AlN (P63mc, No. 186), periodically ordered alloy containing 1 Fe_Al per 8 Al lattice sites, wurtzite, charge-neutral Al7FeN8 supercell, space group P3m1, uniaxial tension along [0001], other stress components relaxed; DFT (r2SCAN) (remark: not checked against measurements; earlier instabilities weren't tested); tensile σ_ideal (first true-stress peak) 40.9 GPa; ε_eng at peak tensile stress 15 %; relative change in ideal tensile strength (ITS) compared with the undoped material -4.4 %
Si (Fd-3m, No. 227), uniaxial tension along [100] superimposed on a constant hydrostatic pressure of 8 GPa, other stress components relaxed, stress and strain relative to the hydrostatic state; HSE06 on r2SCAN geometries (remark: not checked against measurements; a rough estimate, from a coarse k-mesh; in r2SCAN an instability sets in before the peak); ideal tensile strength estimated at the r2SCAN peak strain 37.8 GPa
perfect crystal of bcc Mo, pulled normal to (310) at 0 K with the lateral lattice held and no shear, in its smallest cell, which allows no slip; DFT-PBEsol (remark: not checked against measurements); peak normal stress σ_max in an ab initio tensile test 42.6 GPa
AsGa (F-43m, No. 216), periodically ordered alloy containing 1 Sb_As per 4 As lattice sites, cell formula Ga4As3Sb, SG P-43m, charge 0, tensile axis [111], other σ_ij = 0; DFT-PBEsol (remark: not checked against measurements; earlier instabilities weren't tested); tensile σ_ideal (first true-stress peak) 11.6 GPa; ε_eng at peak tensile stress 16 %; relative change in ideal tensile strength (ITS) compared with the undoped material -9.5 %